Computed values

According to GGA-PBEsol, the band of the torsion of SH bonded to Mo (mixed with the Mo-S stretch of SH bonded to Mo; one mode per cell) at the reacting site after the step O-MoOCl3* + H2S → O-MoOCl2(SH)* + HCl (earlier: MoOCl4 binds at O-H and loses Cl as HCl) on low-cristobalite SiO2(101) (single-silanol coverage: 4.9 nm⁻²) (slab model with a cell area of 1.6 nm²) (remark: not checked against measurements; the product may have lower forms; less sure, as it couples to atoms that were held; rough, from few k-points) has a per-cell infrared absorption intensity summed over x and y in the surface plane of 29 km/mol.
According to r²SCAN on r²SCAN+rVV10 geometries, the reaction Te-O + NH3 → Te-NH2 + H-O of one molecule with one Te-O bond in amorphous TeO2 network (at one 1.84 Å bond picked for a low transition state, with the attacked Te bonded to 4 O, and the leaving O to 1 Te) (remark: the same calculation in r2SCAN+rVV10 missed its lab check on reaction energies; a learned potential made the glass; the attacked bond doesn't fully break) has a reaction energy ΔE referenced to the isolated molecule and the bare glass, negative if favorable of 0.71 eV.
According to GGA-PBEsol, the band of the Ge-H stretch of GeH bonded to three Si (one mode per cell) at the reacting site after the step H2O(g) → OH* + H* (at the two atoms of one dimer (bare Si and bare Ge)) on otherwise H-covered Si(001)-2×1 (2.4 nm² cell) (remark: the product may have lower forms) has a harmonic wavenumber of 2018 cm⁻¹.
According to HSE, a technetium dopant on a hafnium site in monoclinic hafnium(IV) oxide (P2_1/c) (charge -2, spin 1/2, about C1 symmetry, nucleus: O with 3 Hf at 2.08 to 2.23 Å and 1 Tc at 2.27 Å, 2.27 Å from the atom with the most spin) has an isotropic part of the ¹⁷O hyperfine tensor of -8.66 MHz, an anisotropic part b of the ¹⁷O hyperfine interaction (A∥ = a_iso + 2b) of -2.51 MHz, an eQV_zz/h at the ¹⁷O nucleus of -1.35 MHz, a η_Q of 0.55, a spin-up minus spin-down electron count in the atom's Voronoi cell of 0.012 electrons and a l = 0 projected spin population in the atom's PAW sphere of 0.001 electrons.
At the r²SCAN level, an In atom (with a share of the trapped electrons; neighbours O at 2.13, 2.14 and 2.15 Å; nearest metal Zn at 2.65 Å; 4.02 Å from the defect) at interstitial H (charge -1; as a hydroxyl; nearest metals In at 2.5 Å, In at 2.6 Å, In at 2.6 Å, In at 2.8 Å and In at 2.9 Å) in a-InZnO (In:Zn = 5:1) (remark: a learned potential made the glass; it may ionize in a larger cell; metals trap two of the electrons, and in HSE06 such forms are almost never as stable as charge +1) shows an additional s electron count in the atom's sphere compared with its defect-free value of 0.18.
According to GGA-PBEsol, F-segregated Cu(111)/Ti(0001) coincidence interface (1 solute per 0.66 nm², 4:3 surface unit cell match, twist angle 30°, Ti strain -0.6% and -0.6%) (remark: the same calculation in r2SCAN missed its lab check; an idealized interface, with no sites tried inside the Ti; the conductor would break within itself first) has a ΔW_sep per solute atom (Rice-Wang), solute on the Ti fracture surface, negative for embrittlement of -2.57 eV.
According to HSE, a gallium vacancy adjacent to a hydrogen interstitial in gallium monoarsenide (μ_tot(q = 0) = 2 μB, μ_tot(q = -1) = 1 μB) (remark: the spin is unsure) has a mass-weighted atomic displacement between the relaxed 0 and -1 charge states of 3.13 amu^½ Å and a largest atomic displacement between the 0 and -1 charge states of 0.22 Å.
According to G0W0 from r²SCAN + r²SCAN relaxation energies, a substitutional iodine dopant in carbon (Fd-3m) (remark: an unsure finite-size correction; the host's gap may be too narrow; not converged with the cell's size; not checked against measurements) has a transition level ε(3+/2+) measured from the VBM of 1.08 eV and a transition level ε(2+/+) measured from the VBM of 2.18 eV.
According to rev-vdW-DF2, an ordered monolayer of the carboxylic acid C7H6O2 (R-COOH → RCOO* + ½ H2, R = phenyl) on bare (100)-oriented TiC surface (coverage 4.29 molecules nm⁻², 2 per surface cell) (remark: not checked against measurements) has a monolayer formation energy per molecule from the uncoated substrate and the vapor (negative values favorable) of -1.36 eV, a grafting energy per unit area from the vapour onto the ungrafted surface (negative = favourable) of -5.8 eV/nm² and a work function Φ of the uncoated substrate of 4.68 eV.
According to HSE, an O vacancy with added F near the interface of amorphous HfO2 on amorphous Al2O3 (5.0 Å into the amorphous Al2O3 from interface 1) (remark: one site in one model; not checked against measurements) has an E_b (positive if bound) vs. interstitial F 5.5 Å into amorphous Al2O3, E_F at the conduction band minimum of amorphous HfO2 of -1.65 eV.
At the HSE level, a lanthanum dopant on a zirconium site adjacent to a silicon dopant on a zirconium site in monoclinic zirconium(IV) oxide (P2_1/c) (charge 0, spin 1/2, about C1 symmetry, nucleus: Zr with 7 O at 2.03 to 2.24 Å, 2.22 Å from the atom with the most spin) (remark: a lower, rearranged state exists; the isotropic part is numerically unsure by about 3 MHz; the isotropic part lacks core polarization) shows a smallest-magnitude principal value of the ⁹¹Zr hyperfine tensor of 7.24 MHz, an intermediate-magnitude principal value of the ⁹¹Zr hyperfine tensor of 7.53 MHz and a zirconium-91 principal hyperfine coupling (largest in magnitude) of 8.90 MHz.
According to ωB97M-V/SMD//B3LYP-D4, the aqueous cleavage of the Si-H bond of Si(GeH3)3-H (a cluster model of SiGe) by water (helped by NH3) (3 further explicit waters, etchant at 1 mol/L, associative path) (remark: this method missed its lab check) has a gas-phase electronic energy term in the Gibbs free energy barrier ΔG‡ at 25 °C of 35.6 kJ/mol, a ΔΔG‡_solv (continuum model, 25 °C) of 21.3 kJ/mol, a ZPE correction to the activation free energy at 25 °C of -6.1 kJ/mol, a ΔH‡_thermal (25 °C, excl. ZPE) of -0.2 kJ/mol and an entropic contribution (−TΔS‡) to the Gibbs free energy of activation at 25 °C of 57.7 kJ/mol.